Simulation summary

Calculations on ScNbSi2(010) (Pmc21) (10.4-Å-thick slab) with DFT-PBE yield a specific surface energy of 1.90 J/m^2.
With RPBE, we obtain for Al5PAs4(100) (Imm2) (4.0-Å-thick slab) (remark: doubtful: it includes the strain energy of another functional's geometry) a specific surface energy of 0.55 J/m^2.
Calculations on CdPbSeTe(11-20) (P3m1) (11.6-Å-thick slab) with DFT-PBEsol yield a specific surface energy of 0.18 J/m^2.
With PET-MAD-S 1.6+D3(BJ) (machine-learned potential), we obtain for Rh2O3(0001) (R-3c) (9.2-Å-thick slab) a specific surface energy of 1.98 J/m^2.